1. WSSe (P-3m1): rVV10 mean atomic volume 20.0 Å³/atom
2. AlGa2N3 (P3m1), +3% uniaxial strain along [11-20]: CHGNet 0.3.0 (machine-learned potential) mean atomic volume 11.4 Å³/atom